| crystal | symmetry | system | functional | remark | result |
|---|---|---|---|---|---|
| Cu5Mg | #191 | neutral Cu monovacancy (V_{Cu}) (8-fold site), supercell size: 36 atoms | PBEsol | - | electronic density of states near the Fermi level (within about 0.4 eV) 0.345 states/eV per atom |
| RuMgO4 | #13 | (001) slab, 10.1 Å thin film | r2SCAN | - | specific surface energy 1.14 J m⁻² |
| Y4Po3Te | #221 | - | r²SCAN+SOC | - | electronic density of states near the Fermi level (within about 0.4 eV) 0.608 states/eV per atom |
| KNaMg2P2 | P4mm | neutral Mg interstitial, 24-atom cell | PBE0-1/3 | - | computed maximum gap around the Fermi energy 1.125 eV; computed energy separation between the highest filled and lowest empty states 0.875 eV |
| InSc3Ga2N6 | #1 | - | PBEsol | doubtful: it relaxed to a cell whose proportions differ from the given one's by over 8% | V/N 13.4 Å^3/atom |
| Pt2Cu3Al4 | P2/m | neutral Cu vacancy (next to 5 Al, 2 Cu and 3 Pt), 36-atom cell, from the pure elements | SG4 | doubtful: it includes the strain energy of another functional's geometry | formation energy E_f 0.51 eV |
| Au2YLaGe2 | #44 | - | BEEF-vdW | doubtful: it includes the strain energy of another functional's geometry | excess enthalpy over a mechanical mixture of P63/mmc LaAuGe and P63/mmc YAuGe 12.93 meV per atom |
| W5Ta3 | #229 | - | HSE06 | - | electronic density of states near the Fermi level (within about 0.4 eV) 0.472 states/eV per atom |